Simulation summary

B2SbAs (space group Cm) (Cm order with 50% unlike pairs) was studied in DFT (PBEsol), where its energy relative to the Cm order with 44% unlike pairs equals -5.080 meV/atom. Within HSE06 hybrid DFT, Ba4Hg2AsP3 (space group P1) (31% unlike-species pairs, Cm ordering) is found to have an energy relative to the Cm order with 44% unlike pairs of 6.805 meV/atom.